Compound	System	Functional	Mean net Bader charge of In [e]	Mean net Bader charge of Zr [e]	Mean net Bader charge of Ta [e]	Mean net Bader charge of O [e]
polar orthorhombic (Pca21) ZrO2 with In on 6.25% of the cation sites and Ta on 6.25% of the cation sites	stress-free, one quasi-random Zr28In2Ta2O64 cell	r²SCAN+rVV10	2.03	2.69	3.04	-1.34